Simulation summary

r2SCAN meta-GGA predicts that an O atom (bonded to 3 Ga; to 4 Ga without the defect; 3.73 Å from the defect) at interstitial H (charge +1; as a hydroxyl; nearest metals Ga at 2.3 Å, Zn at 2.6 Å, Zn at 2.6 Å, Ga at 3.0 Å and Zn at 3.3 Å) in non-crystalline Ga-Zn oxide of metal composition Ga:Zn = 2:1 (remark: such values missed their lab check; a learned potential made the glass) has a quadrupole coupling C_Q of ¹⁷O of 5.06 MHz and a field-gradient asymmetry η of 0.36.

HSE06 on r2SCAN geometries predicts that an O atom (bonded to 3 In and 1 Zn; 2.86 Å from the defect) at interstitial H (charge +1; as a hydroxyl; nearest metals Zn at 2.3 Å, Zn at 2.4 Å, Zn at 2.6 Å, Zn at 2.6 Å and Zn at 2.6 Å) in amorphous In-Zn oxide (In:Zn = 1:2) (remark: such values missed their lab check; a learned potential made the glass; the sign means little, as η is near 1) has a quadrupole coupling C_Q of ¹⁷O of -2.45 MHz.

LAK on r2SCAN geometries predicts that an O atom (bonded to 1 In and 2 Ga at 1.83 to 2.09 Å) (the 3rd highest in coupling of 3 such) in non-crystalline In-Ga oxide of metal composition In:Ga = 1:2 (defect-free, quenched sample 6) (remark: such values missed their lab check; a learned potential made the glass) has a quadrupole coupling C_Q of ¹⁷O of 4.80 MHz.

r2SCAN meta-GGA gives an O atom (bonded to 3 Ga; 3.69 Å from the defect) (the lower in coupling of 2 such) at interstitial H (charge -1; as H on metal; nearest metals Ga at 1.5 Å, Ga at 2.6 Å, Ga at 3.4 Å, Ga at 3.4 Å and Ga at 3.5 Å) in Ga2O3 (amorphous) (remark: such values missed their lab check; a learned potential made the glass; usually not the lowest form at this charge) a quadrupole coupling C_Q of ¹⁷O of 4.91 MHz and a field-gradient asymmetry η of 0.38.

LAK on r2SCAN geometries gives an O atom (bonded to 2 In and 1 Ga; 2.96 Å from the defect) at interstitial H (charge -1; as a hydroxyl; nearest metals Zn at 2.4 Å, In at 2.5 Å, Zn at 2.7 Å, In at 2.8 Å and In at 3.0 Å) in amorphous 4:1:1 indium-gallium-zinc oxide (remark: such values missed their lab check; a learned potential made the glass; it may ionize in a larger cell; metals trap two of the electrons, and in HSE06 such forms are almost never as stable as charge +1) a quadrupole coupling C_Q of ¹⁷O of 4.62 MHz.

r2SCAN meta-GGA predicts that an O atom (bonded to 1 Ga and 3 Zn; 2.60 Å from the defect) at an O vacancy holding one H (charge +1; as H on metal; the missing O was bonded to 1 Ga and 3 Zn; nearest metals Zn at 1.9 Å, Ga at 2.0 Å, Zn at 2.0 Å, Zn at 2.4 Å and Zn at 3.1 Å) in non-crystalline Ga-Zn oxide of metal composition Ga:Zn = 1:5 (remark: such values missed their lab check; a learned potential made the glass) has a quadrupole coupling C_Q of ¹⁷O of 3.38 MHz and a field-gradient asymmetry η of 0.23.

r2SCAN meta-GGA gives an O atom (bonded to 1 In, 1 Ga and 2 Zn; 3.21 Å from the defect) at an O vacancy holding one H (charge +1; as H on metal; the missing O was bonded to 2 In and 2 Zn; nearest metals Zn at 1.9 Å, Zn at 2.0 Å, In at 2.2 Å, In at 2.4 Å and Ga at 3.3 Å) in amorphous In-Ga-Zn oxide (In:Ga:Zn = 5:1:3) (remark: such values missed their lab check; a learned potential made the glass) a quadrupole coupling C_Q of ¹⁷O of -1.88 MHz and a field-gradient asymmetry η of 0.62.

r2SCAN meta-GGA gives an O atom (bonded to 3 In; to 4 In without the defect; 3.01 Å from the defect) at interstitial H (charge -1; as a hydroxyl; nearest metals In at 2.5 Å, Ga at 2.7 Å, In at 2.8 Å, In at 2.8 Å and Ga at 2.9 Å) in non-crystalline In-Ga oxide of metal composition In:Ga = 2:1 (remark: such values missed their lab check; a learned potential made the glass; it may ionize in a larger cell; metals trap two of the electrons, and in HSE06 such forms are almost never as stable as charge +1; includes a lasting rearrangement of the glass) a quadrupole coupling C_Q of ¹⁷O of 5.19 MHz and a field-gradient asymmetry η of 0.66.

HSE06 on r2SCAN geometries predicts that an O atom (bonded to 3 In; to 4 In without the defect; 2.00 Å from the defect) at an O vacancy (charge +2; the missing O was bonded to 3 In; nearest metals In at 2.0 Å, In at 2.0 Å, In at 2.2 Å, In at 3.4 Å and In at 3.4 Å) in non-crystalline In-Zn oxide of metal composition In:Zn = 2:1 (remark: such values missed their lab check; a learned potential made the glass) has a quadrupole coupling C_Q of ¹⁷O of 4.96 MHz.

r2SCAN with semicore states predicts that an O atom (bonded to 1 In and 2 Ga at 1.83 to 2.09 Å) in non-crystalline In-Ga oxide of metal composition In:Ga = 3:1 (defect-free, quenched sample 7) (remark: such values missed their lab check; a learned potential made the glass) has a quadrupole coupling C_Q of ¹⁷O of 5.10 MHz.

r2SCAN with semicore states gives an O atom (bonded to 1 In and 3 Zn at 1.98 to 2.27 Å) in non-crystalline In-Zn oxide of metal composition In:Zn = 1:3 (defect-free, quenched sample 5) (remark: such values missed their lab check; a learned potential made the glass) a quadrupole coupling C_Q of ¹⁷O of -2.22 MHz.

LAK on r2SCAN geometries predicts that an O atom (bonded to 2 In and 2 Zn at 2.08 to 2.12 Å) in non-crystalline In-Zn oxide of metal composition In:Zn = 1:1 (defect-free, quenched sample 5) (remark: such values missed their lab check; a learned potential made the glass) has a quadrupole coupling C_Q of ¹⁷O of 2.38 MHz.

r2SCAN meta-GGA gives an O atom (bonded to 1 In and 2 Ga; 2.99 Å from the defect) at interstitial H (charge -1; as H on metal; nearest metals Ga at 1.5 Å, Ga at 2.6 Å, Ga at 2.9 Å, In at 2.9 Å and Ga at 3.0 Å) in non-crystalline In-Ga oxide of metal composition In:Ga = 1:1 (remark: such values missed their lab check; a learned potential made the glass; usually not the lowest form at this charge; includes a lasting rearrangement of the glass) a quadrupole coupling C_Q of ¹⁷O of 5.37 MHz and a field-gradient asymmetry η of 0.69.

HSE06 on r2SCAN geometries gives an O atom (bonded to 1 In, 1 Ga and 1 Zn; 2.73 Å from the defect) at an O vacancy holding one H (charge -1; as H on metal; the missing O was bonded to 1 In, 1 Ga and 2 Zn; nearest metals Zn at 1.6 Å, Zn at 1.8 Å, Ga at 2.2 Å, In at 2.3 Å and Zn at 2.6 Å) in amorphous 1:3:6 indium-gallium-zinc oxide (remark: such values missed their lab check; a learned potential made the glass; it may ionize in a larger cell; metals trap two of the electrons, and in HSE06 such forms are almost never as stable as charge +1) a quadrupole coupling C_Q of ¹⁷O of 5.76 MHz.

LAK on r2SCAN geometries predicts that an O atom (bonded to 2 In and 2 Zn; 2.95 Å from the defect) at interstitial H (charge -1; as H on metal; nearest metals Zn at 1.7 Å, Zn at 1.8 Å, Zn at 2.9 Å, Zn at 2.9 Å and In at 3.1 Å) in amorphous 5:1:6 indium-gallium-zinc oxide (remark: such values missed their lab check; a learned potential made the glass; usually not the lowest form at this charge; the sign means little, as η is near 1) has a quadrupole coupling C_Q of ¹⁷O of 2.47 MHz.

LAK on r2SCAN geometries predicts that an O atom (bonded to 2 In and 2 Zn; 3.42 Å from the defect) at an O vacancy holding two H (charge 0; as two H on metals; the missing O was bonded to 3 In and 1 Ga; nearest metals Ga at 1.9 Å, In at 2.3 Å, In at 2.4 Å, In at 2.8 Å and Zn at 3.3 Å) in underdense amorphous InGaZnO4 of density 5.53 g/cm³ (remark: such values missed their lab check; a learned potential made the glass; includes a lasting rearrangement of the glass) has a quadrupole coupling C_Q of ¹⁷O of 2.50 MHz.

LAK on r2SCAN geometries gives an O atom (bonded to 3 Ga; 2.75 Å from the defect) at interstitial H (charge -1; as a hydroxyl; nearest metals Ga at 2.3 Å, Ga at 2.5 Å, Ga at 2.6 Å, Ga at 2.7 Å and Ga at 2.9 Å) in amorphous In-Ga oxide (In:Ga = 1:5) (remark: such values missed their lab check; a learned potential made the glass; metals trap two of the electrons, and in HSE06 such forms are almost never as stable as charge +1; includes a lasting rearrangement of the glass) a quadrupole coupling C_Q of ¹⁷O of 6.30 MHz.

LAK on r2SCAN geometries gives an O atom (bonded to 1 In, 1 Ga and 2 Zn; 3.88 Å from the defect) at interstitial H (charge -1; as H on metal; nearest metals In at 1.9 Å, In at 2.2 Å, In at 2.7 Å, In at 2.8 Å and Ga at 2.9 Å) in amorphous 3:2:1 indium-gallium-zinc oxide (remark: such values missed their lab check; a learned potential made the glass; usually not the lowest form at this charge) a quadrupole coupling C_Q of ¹⁷O of 2.49 MHz.

r2SCAN meta-GGA predicts that an O atom (bonded to 1 In, 1 Ga and 2 Zn; 3.77 Å from the defect) at interstitial H (charge -1; as a hydroxyl; nearest metals In at 2.6 Å, In at 2.6 Å, Zn at 2.8 Å, In at 2.9 Å and Zn at 3.1 Å) in amorphous 2:1:2 indium-gallium-zinc oxide (remark: such values missed their lab check; a learned potential made the glass; it may ionize in a larger cell; metals trap two of the electrons, and in HSE06 such forms are almost never as stable as charge +1) has a quadrupole coupling C_Q of ¹⁷O of 2.48 MHz and a field-gradient asymmetry η of 0.15.

HSE06 on r2SCAN geometries gives an O atom (bonded to 3 In and 1 Ga; 3.22 Å from the defect) at an O vacancy holding two H (charge +2; as one H on metal and a hydroxyl; the missing O was bonded to 1 In and 2 Zn; nearest metals Zn at 1.9 Å, Zn at 2.0 Å, In at 2.1 Å, In at 3.3 Å and Ga at 3.4 Å) in amorphous 3:1:2 indium-gallium-zinc oxide (remark: such values missed their lab check; a learned potential made the glass; the sign means little, as η is near 1) a quadrupole coupling C_Q of ¹⁷O of 2.67 MHz.

HSE06 on r2SCAN geometries gives an O atom (bonded to 1 In, 2 Ga and 1 Zn; 3.41 Å from the defect) at interstitial H (charge +1; as a hydroxyl; nearest metals Ga at 2.4 Å, Zn at 2.6 Å, Ga at 2.7 Å, Ga at 2.9 Å and Zn at 3.0 Å) in amorphous 1:3:2 indium-gallium-zinc oxide (remark: such values missed their lab check; a learned potential made the glass) a quadrupole coupling C_Q of ¹⁷O of 3.16 MHz.

HSE06 on r2SCAN geometries gives an O atom (bonded to 2 Ga and 1 Zn; 3.38 Å from the defect) at interstitial H (charge +1; as a hydroxyl; nearest metals Ga at 2.3 Å, In at 2.6 Å, In at 2.7 Å, In at 2.9 Å and In at 2.9 Å) in amorphous In-Ga-Zn oxide (In:Ga:Zn = 2:3:1) (remark: such values missed their lab check; a learned potential made the glass) a quadrupole coupling C_Q of ¹⁷O of 5.64 MHz.

r2SCAN meta-GGA gives an O atom (bonded to 1 Ga and 2 Zn; 3.71 Å from the defect) at interstitial H (charge -1; as a hydroxyl; nearest metals Ga at 2.5 Å, Zn at 2.6 Å, Ga at 2.7 Å, Zn at 2.7 Å and Zn at 2.7 Å) in amorphous Ga-Zn oxide (Ga:Zn = 1:2) (remark: such values missed their lab check; a learned potential made the glass; metals trap two of the electrons, and in HSE06 such forms are almost never as stable as charge +1) a quadrupole coupling C_Q of ¹⁷O of -5.52 MHz and a field-gradient asymmetry η of 0.77.

HSE06 on r2SCAN geometries predicts that an O atom (bonded to 3 In; 3.65 Å from the defect) at an O vacancy (charge +2; the missing O was bonded to 3 In; nearest metals In at 2.0 Å, In at 2.1 Å, In at 2.2 Å, In at 3.4 Å and In at 3.6 Å) in In2O3 (amorphous) (remark: such values missed their lab check; a learned potential made the glass) has a quadrupole coupling C_Q of ¹⁷O of 4.57 MHz.

LAK on r2SCAN geometries gives an O atom (bonded to 1 In and 3 Zn; 3.33 Å from the defect) at interstitial H (charge -1; as H on metal; nearest metals Zn at 1.7 Å, Zn at 1.7 Å, Zn at 2.9 Å, Zn at 3.1 Å and Zn at 3.2 Å) in amorphous In-Zn oxide (In:Zn = 1:5) (remark: such values missed their lab check; a learned potential made the glass; usually not the lowest form at this charge) a quadrupole coupling C_Q of ¹⁷O of 4.34 MHz.

r2SCAN meta-GGA gives an O atom (bonded to 3 Ga; to 2 Ga without the defect; 2.51 Å from the defect) at an O vacancy (charge 0; the missing O was bonded to 3 Ga and 1 Zn; nearest metals Ga at 1.6 Å, Ga at 1.8 Å, Ga at 2.1 Å, Zn at 2.7 Å and Ga at 3.5 Å) in non-crystalline Ga-Zn oxide of metal composition Ga:Zn = 5:1 (remark: such values missed their lab check; a learned potential made the glass) a quadrupole coupling C_Q of ¹⁷O of -4.60 MHz and a field-gradient asymmetry η of 0.87.

r2SCAN meta-GGA gives an O atom (bonded to 1 In and 2 Ga; 3.68 Å from the defect) at an O vacancy (charge +2; the missing O was bonded to 2 In and 1 Ga; nearest metals In at 2.3 Å, Ga at 2.7 Å, In at 2.8 Å, Ga at 3.1 Å and Ga at 3.3 Å) in amorphous 1:4:1 indium-gallium-zinc oxide (remark: such values missed their lab check; a learned potential made the glass) a quadrupole coupling C_Q of ¹⁷O of 4.87 MHz and a field-gradient asymmetry η of 0.72.

r2SCAN meta-GGA gives an O atom (bonded to 3 In; 2.85 Å from the defect) at interstitial H (charge +1; as a hydroxyl; nearest metals In at 2.5 Å, In at 2.6 Å, In at 2.7 Å, In at 2.8 Å and Zn at 2.9 Å) in non-crystalline In-Zn oxide of metal composition In:Zn = 5:1 (remark: such values missed their lab check; a learned potential made the glass) a quadrupole coupling C_Q of ¹⁷O of 5.54 MHz and a field-gradient asymmetry η of 0.62.

HSE06 on r2SCAN geometries predicts that an O atom (bonded to 1 In, 1 Ga and 1 Zn; 2.93 Å from the defect) at interstitial H (charge -1; as H on metal; nearest metals Ga at 1.7 Å, Zn at 2.2 Å, In at 2.2 Å, Zn at 2.8 Å and In at 3.1 Å) in amorphous 1:1:2 indium-gallium-zinc oxide (remark: such values missed their lab check; a learned potential made the glass; usually not the lowest form at this charge) has a quadrupole coupling C_Q of ¹⁷O of 5.19 MHz.

LAK on r2SCAN geometries gives an O atom (bonded to 1 In, 1 Ga and 1 Zn; 3.11 Å from the defect) at interstitial H (charge -1; as a hydroxyl; nearest metals Zn at 2.6 Å, Zn at 2.6 Å, In at 2.6 Å, In at 2.8 Å and In at 2.8 Å) in amorphous 2:1:3 indium-gallium-zinc oxide (remark: such values missed their lab check; a learned potential made the glass; it may ionize in a larger cell; metals trap two of the electrons, and in HSE06 such forms are almost never as stable as charge +1; includes a lasting rearrangement of the glass) a quadrupole coupling C_Q of ¹⁷O of 4.88 MHz.

LAK on r2SCAN geometries predicts that an O atom (bonded to 1 In and 2 Ga; 2.96 Å from the defect) at an O vacancy holding one H (charge -1; as H on metal; the missing O was bonded to 1 Ga and 2 Zn; nearest metals Zn at 1.4 Å, Ga at 1.8 Å, Zn at 2.0 Å, Zn at 3.4 Å and In at 3.6 Å) in amorphous In-Ga-Zn oxide (In:Ga:Zn = 1:1:4) (remark: such values missed their lab check; a learned potential made the glass; it may ionize in a larger cell; metals trap two of the electrons, and in HSE06 such forms are almost never as stable as charge +1) has a quadrupole coupling C_Q of ¹⁷O of 4.80 MHz.

r2SCAN meta-GGA predicts that an O atom (bonded to 3 In; to 4 In without the defect; 3.25 Å from the defect) at an O vacancy holding two H (charge +2; as one H on metal and a hydroxyl; the missing O was bonded to 4 In; nearest metals In at 2.1 Å, In at 2.5 Å, In at 2.6 Å, In at 3.1 Å and In at 3.7 Å) in amorphous 3:1:1 indium-gallium-zinc oxide (remark: such values missed their lab check; a learned potential made the glass) has a quadrupole coupling C_Q of ¹⁷O of -3.84 MHz and a field-gradient asymmetry η of 0.52.